Computed values

MACE-MPA-0 (machine-learned potential) gives ZrCoP2 (space group P4/nmm) (+1% uniaxial strain along [001]) a V/N of 14 A^3/atom.
PET-OMat-S (machine-learned potential) predicts that ordered Mg0.5Zn0.5Se (space group P3m1) has a V/N of 25 A^3/atom.
PW91 predicts that 8H-SiC (started as P63mc (form 1)) (remark: doubtful: it includes the strain energy of another functional's geometry) has an E_f of -0.3 eV atom⁻¹. When SiC (β, cubic, F-43m) is measured, the formation enthalpy is -65.3 kJ/mol (298 K).
LDA gives Co3Ni2Si10 (space group C2/m) a N(E) within ~0.4 eV of EF of 0.206 states/eV per atom.
GGA-PBEsol predicts that AlRuCo (space group F-43m) (on the lattice of CoCuAl) has an average nearest-neighbour interatomic distance of 2.366 Å and an average Ru-site bond length (8 nearest neighbors) of 2.366 Å.
revPBE predicts that AgNiAl3 (space group P3m1) has a N(E) within ~0.2 eV of EF of 0.201 states/eV per atom.
GGA-PBEsol gives Mo2WSi6 (space group C222) (-1.6% uniaxial strain along [010]) a longest Mo–neighbour distance in the first coordination sphere of 2.662 Å and an average transverse strain of 0.307 %.
GLLB-SC predicts that In2GaP3 (space group Cm) has a conduction-band effective mass of 0.12 m₀.
MACE-MPA-0 (machine-learned potential) gives ordered MgTe0.25Se0.75 (space group P-43m) (remark: without LO-TO splitting) an ω_max(Γ) of 279 cm-1.
revPBE predicts that SnInCu6 (space group Pmm2) has a N(E) within ~0.2 eV of EF of 0.357 states/eV per atom.
PBE+U predicts that CrCuNa2F6 (space group Pnnm) has a unit cell dimension a of 5.396 Å, a cell parameter along the b axis of 5.403 Å and a cell parameter along the c axis of 9.581 Å.
GGA-PBE gives a 2D slab of SnTiS2Se2 (on the lattice of HfSnS2Se2) a N(E) within ~0.2 eV of EF of 0.206 states/eV per atom.